| Formula | System | Method | Remark | Binding energy (positive if bound) relative to 2 free H atoms (Fermi level at the VBM of amorphous InGaZnO4) [eV] | Binding energy (positive if bound) relative to 2 free H atoms (Fermi level at mid-gap of amorphous InGaZnO4) [eV] |
|---|---|---|---|---|---|
| an O vacancy with added 2 H near the interface of amorphous Al2O3 on amorphous InGaZnO4 | 0.6 Å into the amorphous Al2O3 from interface 1 | HISS | one site in one model; a lower structure may be missing; the passivant doesn't stay bonded at the defect; not checked against measurements | 10.97 | 7.42 |